First-principles data

According to r²SCAN, Cu at the bcc Mo Σ11 (113)[11̄0] symmetric tilt boundary (substituting for Mo 1.5 Å from the boundary plane, one solute atom per 0.99 nm²) (remark: this method missed its lab check) has an energy change on moving the solute from a substitutional site in bulk Mo to the segregation site of -0.75 eV.